Computed values

* Ge_Zn-doped Zn2SnO4 (P4122) at 3.12% Zn-site occupancy, 7.7×10²⁰ cm⁻³, periodic array of neutral dopants, site beside 6 O, at the undoped r2SCAN lattice, lowest competing form, moved to the site beside 4 O, site symmetry 2: r2SCAN (remark: not checked against measurements) relative energy with respect to the preferred configuration with site symmetry 2 0.11 eV, average bond length around Ge 2.087 Å, smallest first-neighbour distance around germanium 2.010 Å, max. Ge NN distance 2.165 Å, displacement of the Ge atom from its ideal lattice site 0.02 Å